Q: What does r2SCAN with HSE06 band edges give for a hydrogen interstitial (H$_{i}$) in monoclinic gallium orthovanadate (space group C2/m, monoclinic)?
A: The number of unpaired electrons per defect of charge +1 is 0.00 and the number of unpaired electrons per defect of charge 0 is 1.

Task: estimate the r2SCAN with HSE06 band edges result for an indium dopant on a cadmium site (In$_{Cd}$) in rhombohedral CdHgO$_2$ (space group R-3m, rhombohedral) (host decomposition products as atomic reservoirs).
Answer: formation energy with the Fermi level at midgap -0.54 eV